Be7MgO8 in P3m1; r2SCAN; calculated band gap 4.82 eV